| formula | symmetry | case | theory | remark | result |
|---|---|---|---|---|---|
| diamond cubic Si | Fd-3m, cubic | complex of interstitial F and substitutional S, net spin 0 μB at charge +1 and 1 μB at charge 0 | HSE06 | it has rearranged away from the named sites; depends on the cell's size | configuration coordinate displacement ΔQ for the +1/0 transition 0.34 amu^½ Å; maximum atomic displacement between charge states +1 and 0 0.02 Å |
| C | Fd-3m | As on C's site next to interstitial H, net spin 0 μB at charge +2 and 1 μB at charge +1 | HSE06 | the pair isn't bound at some charges | configuration coordinate displacement ΔQ for the +2/+1 transition 1.59 amu^½ Å; maximum atomic displacement between charge states +2 and +1 0.66 Å |
| alpha-Al2O3 | R-3c, rhombohedral | Li-on-Al substitution, net spin 0 μB at charge 0 and 1 μB at charge -1 | r2SCAN | the spin is unsure; less sure for a partly filled level | configuration coordinate displacement ΔQ for the 0/-1 transition 4.93 amu^½ Å; maximum atomic displacement between charge states 0 and -1 0.84 Å |
| Ge on Si's site near the interface of HfO2/SiO2 on Si(001) | - | 1.2 Å into the amorphous SiO2 from interface 2, the first interface of SiO2 with HfO2, at a site bonded to 4 O | HSE06 | one site in one model; includes a wider rearrangement of the stack; this method missed its lab check; includes rebonding | configuration coordinate displacement ΔQ for the 0/-2 transition 16.4 amu^½ Å |
| m-HfO2 | - | complex of a W-on-Hf substitution and a Si-on-Hf substitution, net spin 1 μB at charge -1 and 2 μB at charge -2, in a metastable form at charge -2 | HISS | may be a broken-symmetry spin state | configuration coordinate displacement ΔQ for the -1/-2 transition 1.92 amu^½ Å; maximum atomic displacement between charge states -1 and -2 0.13 Å |
| wurtzite BeO | - | vacancy on the Be sublattice, net spin 1 μB at charge -1 and 0 μB at charge -2 | DD-r²SCAN | - | configuration coordinate displacement ΔQ for the -1/-2 transition 0.94 amu^½ Å; maximum atomic displacement between charge states -1 and -2 0.14 Å |
| zincblende ZnSe | F-43m, cubic | Se on the Zn site, net spin 0 μB at charge +2 and 1 μB at charge +1 | HISS | - | configuration coordinate displacement ΔQ for the +2/+1 transition 5.16 amu^½ Å; maximum atomic displacement between charge states +2 and +1 0.50 Å |
| 4H-SiC | P63mc | Sc on Si's site next to a vacancy of C, on the hexagonal site of C and the quasi-cubic site of Si, net spin 1 μB at charge 0 and 0 μB at charge -1 | r2SCAN | the spin is unsure | configuration coordinate displacement ΔQ for the 0/-1 transition 1.14 amu^½ Å; maximum atomic displacement between charge states 0 and -1 0.10 Å |
| alpha-quartz SiO2 | P3221 | F on O's site next to Hf on Si's site, net spin 0 μB at charge +1 and 1 μB at charge 0, in a metastable form at charge 0 | DD-r²SCAN | it has rearranged away from the named sites; one charge is never the lowest (negative U) | configuration coordinate displacement ΔQ for the +1/0 transition 17.11 amu^½ Å; maximum atomic displacement between charge states +1 and 0 1.15 Å |
| β-Ga2O3 | C2/m, monoclinic | Se-on-O substitution, on the O site with 3 Ga neighbours at a mean 1.91 Å, net spin 1 μB at charge +3 and 0 μB at charge +2 | r2SCAN | one charge is never the lowest (negative U) | configuration coordinate displacement ΔQ for the +3/+2 transition 3.51 amu^½ Å; maximum atomic displacement between charge states +3 and +2 0.27 Å |
| HfZrO4 | Pc, monoclinic | S-on-O substitution, on the O site with 2 Hf + 1 Zr neighbours at a mean 2.11 Å, net spin 1 μB at charge +3 and 0 μB at charge +2, in a metastable form at charge +2 | HSE06 | one charge is never the lowest (negative U) | configuration coordinate displacement ΔQ for the +3/+2 transition 3.20 amu^½ Å; maximum atomic displacement between charge states +3 and +2 0.28 Å |
| interstitial O near the interface of SiO2 on 4H-SiC(11-20) | - | 7.4 Å into the 4H-SiC from interface 2, bonded to 1 C + 2 Si at charge +2, bonded to 4 Si at charge -2 | HSE06 | one site in one model; its depth differs with its charge; this method missed its lab check; includes rebonding | configuration coordinate displacement ΔQ for the 0/-2 transition 12.8 amu^½ Å |